Computed values

a 5-layer stack of WS2 in AbA BcB CaC BcB CaC stacking, sites lettered from the bottom, anions in capitals | optB86b-vdW (remark: not checked against measurements) | interlayer gap d between layers 1 and 2 from the bottom, measured between facing atomic planes: 3.067 angstrom | interlayer gap d between layers 2 and 3 from the bottom, measured between facing atomic planes: 3.065 angstrom | interlayer gap d between layers 3 and 4 from the bottom, measured between facing atomic planes: 3.066 angstrom | interlayer gap d between layers 4 and 5 from the bottom, measured between facing atomic planes: 3.068 angstrom
4L-MoS2 (AbA BcB AbA BaB), stacking notation starts at the bottom, capitals mark anions | rev-vdW-DF2 (remark: not checked against measurements) | interlayer gap d between layers 1 and 2 from the bottom, measured between facing atomic planes: 3.018 angstrom | interlayer gap d between layers 2 and 3 from the bottom, measured between facing atomic planes: 3.017 angstrom | interlayer gap d between layers 3 and 4 from the bottom, measured between facing atomic planes: 3.041 angstrom